According to HSE06, a monoclinic ZrTiSiGe(010) slab (space group Pm, monoclinic) (5.5 Å thick film) has a theoretical electronic band gap of 0.00 eV.
According to HSE06, monoclinic Ca₂Hf₃O₈ (space group C2/m, monoclinic) has a theoretical electronic band gap of 5.86 eV.
At the HSE06 level, a tetragonal CsF₂(001) slab (space group I4/mmm, tetragonal) (7.1 Å thick film) shows a theoretical electronic band gap of 0.00 eV.
At the r²SCAN level, Na2TcI6 (space group R-3) shows a theoretical electronic band gap of 0.00 eV.